ScInN2 [No. 12], applied [001]–[010] shear of +1.5% | HSEsol | calculated direct band gap: 2.532 eV
Co2GaAl [No. 123], +1% [110] uniaxial strain | PBEsol (remark: without LO-TO splitting) | top zone-centre optical mode: 366 cm-1
SiGe [No. 164], +4.5% isotropic strain within the (0001) plane | Tersoff (force field) | ΔE vs. the undeformed cell: 49.66 meV atom⁻¹ | average in-plane normal stress (+ tensile, − compressive): 7.722 GPa
Ga6SbBi5 [Cm], -4.5% uniaxial strain along [010] | PBEsol | longest Bi–X distance (X = first-shell neighbor): 2.744 angstrom | mean ε_trans: 1.309 %
beta-TeO3, applied [0001]–[11-20] shear of +2.25% | PBEsol | calculated direct band gap: 1.379 eV
MgZn2O3 [No. 36], +3% isotropic strain within the (001) plane | rigid-ion Morse (force field) | atomic volume: 12 Å³/atom
GdRu2 [No. 227], -2.4% isotropic strain within the (001) plane | LDA | calculated bandgap: 0.0 eV
BiSbO4 [P-1], at 5 GPa | LDA | calculated direct band gap: 2.131 eV
SrBiNO2 [No. 140] | r2SCAN (remark: doubtful) | density of electronic states g(E) within roughly 0.2 eV on either side of the Fermi level: 0.346 states/eV per atom
Mo2S3Se [No. 31] | LDA (remark: doubtful: it includes the strain energy of another functional's geometry) | enthalpy of formation: -1.0 eV/atom
BaSrHfPbO6 [No. 25] | r2SCAN (remark: doubtful) | electron effective mass: 0.30 m_e
In2PdSn [No. 156] | PBE | calculated density: 7.892 g/cc | avg. NN distance r_NN: 2.926 angstrom | lattice parameter a: 3.432 angstrom | c-axis lattice parameter: 9.378 angstrom | mean distance d_avg of the 6 nearest atoms from the Pd site: 2.795 angstrom
wurtzite MgTe | GW (G₀W₀@PBE) | calculated bandgap: 3.7 eV; vs lab value: band gap = 3.49 eV (β, wurtzite, direct)
NbTiSiGe [Pmm2] | PBEsol (remark: doubtful) | Fermi-surface average of v_F: 4.504 10⁵ m/s
Si4C3Ge [No. 6], +2% isotropic strain within the (001) plane | PBEsol | longest Si–X distance (X = first-shell neighbor): 2.303 angstrom | perpendicular strain ε_⊥ along the (001) normal: -1.223 %
ZrWN2 [P-6], -1.5% biaxial strain in the (10-10) plane | AM05 | calculated bandgap: 0.0 eV